DFT results

| Crystal | Symmetry | measured | Method | Energy of formation [eV per atom] |
|---|---|---|---|---|
| LiYSn | #186 | - | optB86b-vdW | -0.71 |
| ErPtGe | #62 | - | PBE | -1.13 |
| Cs2AgAu | R-3m | - | PBE | -0.11 |
| ZrSe2S | #62 | - | r²SCAN | -1.31 |
| SrFe2Si2O8 | #1 | - | r2SCAN+U | -2.61 |
| Li2BaCdAs2 | #156 | - | r²SCAN | -0.93 |
| β1-Ni3Si | - | formation enthalpy -149 kJ/mol (298 K) | PBE | -0.46 |
| Li5AgBi2 | P-4m2 | - | PBE | -0.46 |
| Nb4N5 | I4/m | - | r2SCAN+rVV10 | -1.30 |
| Mn2CrRuO6 | #146 | - | r2SCAN+U | -1.84 |
| K2BaO2 | #164 | - | r²SCAN | -1.76 |
| WFeB2 | #62 | - | r²SCAN | -0.24 |
| H-phase Ti2CS | - | - | r²SCAN | -1.43 |
| MgSn(OH)6 | #1 | - | PBEsol | -1.49 |
| PbSnSe2 | #31 | - | r2SCAN+rVV10 | -0.55 |
| Cr2MnB3 | #63 | - | r²SCAN | -0.42 |
| Mn2CrF6 | P21 | - | r2SCAN+rVV10 | -2.84 |
| YbO | #225 | - | PBE | -2.82 |
| Rb2AuAs | Cmcm | - | HSEsol | -0.51 |
| SnBr2 | #62 | formation enthalpy -61.4 kcal/mol, or -0.888 eV/atom (298 K) | r2SCAN+rVV10 | -0.81 |
| claudetite II (As2O3) | - | formation enthalpy -313 kcal/mol for As4O6, or -1.36 eV/atom (monoclinic, 298 K) | r2SCAN+D4 | -1.27 |
| CuSiO3 | #62 | - | r²SCAN | -2.01 |
| WS2 | P21/m | WS2 (P63/mmc): formation enthalpy -259.41 kJ/mol (298 K) | PBE | -0.77 |
| Rb2CrTiCl6 | #12 | - | r2SCAN+U+rVV10 | -1.92 |